Computed values

| Formula | Symmetry | System | Functional | Remark | Surface energy per unit area [J/m²] |
|---|---|---|---|---|---|
| CdCl3FRb2(100) slab | Immm, orthorhombic | d_slab = 11.1 Å | LDA | doubtful: it includes the strain energy of another functional's geometry | 0.35 |
| Ba5Ga(110) slab | P4/mmm, tetragonal | d_slab = 5.8 Å | r²SCAN+SOC | doubtful: it includes the strain energy of another functional's geometry | 0.34 |
| FeLaSi2(001) slab | Cmcm, orthorhombic | d_slab = 10.0 Å | SCAN+rVV10 | doubtful: it includes the strain energy of another functional's geometry | 1.55 |
| MgCu6Zn6 | P6/mmm | (10-11) surface, 7.6 Å film | PBEsol | - | 1.44 |
| Sr6Pt2Au | P-31m | (11-20) surface, 3.7 Å film | SOGGA | doubtful: it includes the strain energy of another functional's geometry | 0.67 |
| AuBaSc(100) slab | P4/nmm, tetragonal | d_slab = 9.6 Å | PBEsol | - | 0.79 |
| Ca2N5W2(001) slab | C2/m, monoclinic | d_slab = 22.8 Å | PBEsol | - | 0.77 |
| NiPtRhW(100) slab | I-4m2, tetragonal | d_slab = 5.7 Å | vdW-DF | doubtful: it includes the strain energy of another functional's geometry | 2.56 |
| VMn5Ga4 | P4/mmm | (110) surface, 6.0 Å film | PBEsol | doubtful | 1.85 |
| Ta3Mo | I4/mmm | (100) surface, 4.6 Å film | r²SCAN+SOC | - | 2.72 |
| AgGaSc2(110) slab | P4/mmm, tetragonal | d_slab = 4.7 Å | HSE06 | doubtful: it includes the strain energy of another functional's geometry | 1.23 |
| Al2Ir3Mo(110) slab | P4/mmm, tetragonal | d_slab = 6.1 Å | r2SCAN | - | 2.71 |
| FeSe2Tl(100) slab | C2/m, monoclinic | d_slab = 10.3 Å | r²SCAN+SOC | not the ground state; doubtful: it includes the strain energy of another functional's geometry | 0.22 |
| BeOsSi(110) slab | I4mm, tetragonal | d_slab = 10.5 Å | HSE03 | doubtful: it includes the strain energy of another functional's geometry | 2.52 |
| AgTiZr(001) slab | P4/nmm, tetragonal | d_slab = 9.3 Å | SevenNet-l3i5 (machine-learned potential) | - | 1.09 |
| GeHgRb2Se4(001) slab | I-42m, tetragonal | d_slab = 17.3 Å | PBEsol | - | 0.61 |